rev-vdW-DF2 predicts that a neutral Sn vacancy (site 4 of 6) in Sn3Ge3Si [Cm] (42-atom cell) (remark: doubtful) has a DOS within ~0.4 eV of EF of 0.202 states/eV per atom. HSE06+D3(BJ) predicts that Ir_{Ti} in TiS3 [P2_1/m] (site fraction 1/8) has a calculated widest gap in the density of states around EF of 0.702 eV, a calculated energy gap between occupied and unoccupied states of 0.320 eV, a net spin magnetisation per cell of 1 Bohr magnetons and a largest on-site spin moment of 0.303 Bohr magnetons. When undoped TiS3 (P21/m) is measured, the band gap is 1.3 eV. DFT (LDA) gives a freestanding sheet of Sn3S4Se2 [R3] (1L) a CBM effective mass of 0.33 m₀. DFT-PBEsol gives V_{Zn}[0] (site 2 of 3) in Zn3Al2O6 [R3m] (calculated in a cell of 44 atoms) (remark: doubtful: the moment doesn't fit the electron count, so bands are partly filled on this k-mesh) a net spin magnetisation per cell of 1.755 Bohr magnetons and a largest on-site spin moment of 0.341 Bohr magnetons. DFT-PBEsol gives V_{Hg}[0] in Mg3Cd2HgTe6 [P3m1] (48-atom supercell, referenced to the pure elements) a formation energy of 1.93 eV. DFT-PBEsol gives MgScCuZn [F-43m] a DOS within ~0.4 eV of EF of 0.504 states/eV per atom. HSE03 gives Ga_{Si} (site 1 of 4) in Ge5Si4C [Imm2] (site fraction 1/20) a DOS within ~0.4 eV of EF of 0.086 states/eV per atom. r²SCAN+D3(BJ) gives HfNb2Te6 [C2/m] an avg. distance from Nb to its 6 NNs of 2.820 Å. PET-OMat-S (machine-learned potential) predicts that Sc4N2Te3 [Pnma] has an E_f of -1.47 eV atom⁻¹. DFT (LDA) gives the (0001) surface of C40 CrSi2 [P6222] (6.3 Å film) a WF of 4.49 eV. When CrSi2 (C40, P6222) is measured, the work function is 3.9 eV. DFT-r2SCAN predicts that O_{N} (site 3 of 7) in Sc4In3N7 [Imm2] (site fraction 1/14) has a ΔE_sub of -2.33 eV. DFT-HSE06 gives the (100) surface of FeCo5Ni2 [I4/mmm] (3.5 Å film) a magnetic moment of 1.96 Bohr magnetons per atom.